Simulation summary

1. BGaS4Zn (space group I-4): r2SCANh V/N 17.9 Å³/atom
2. Ba2SbTe (space group P2_1/c): r²SCAN V/N 45.0 Å³/atom
3. CdMg2P2 (space group P3m1): GGA-PBE calculated direct gap E_g^dir 0.92 eV
4. Tl3Zr5 (space group I4/mcm): r²SCAN V/N 23.0 Å³/atom